DFT results

DFT (PBEsol) predicts that intermetallic W₇Ta (Pm3̄) (remark: doubtful) has a density of states N(E) averaged over approximately E_F ± 0.2 eV of 0.509 states/eV per atom.